Simulation summary

r2SCAN+rVV10 run on HF-covered Si(110):H (one H atop each top-layer Si atom, 0.8 adsorbed HF per nm²), removal of one surface atom as SiHF(g), lateral cell area of 1.25 nm² (remark: not checked against measurements; a rebuilt layer, which a real surface needn't reach; an upper bound) finished: energy required for removal at the least strongly held site found, any ligands being taken from the surface = 4.54 eV
RPBE//r2SCAN+rVV10 run on 2×1 dimer-reconstructed (100) face of Si0.5Ge0.5, with one Cl bonded to each dimer atom, once it has adsorbed 1.6 × 10¹⁴ O cm⁻², removal of one surface atom as GeO(g), lateral cell area of 1.23 nm² (remark: not checked against measurements; a rebuilt layer, which a real surface needn't reach; an upper bound; one random arrangement of the alloy) finished: energy required for removal at the least strongly held site found, any ligands being taken from the surface = 2.84 eV